Calculated properties

With PBEsol, we obtain for LuSiNO$_2$ (space group Imma) a theoretical band-gap energy of 2.15 eV. Calculations on Ti$_2$Cu$_2$GeSiSb$_2$ (space group P-4m2) (in the Zr$_2$Cu$_2$GeSiSb$_2$ lattice) with HSE06 yield a theoretical band-gap energy of 0.00 eV.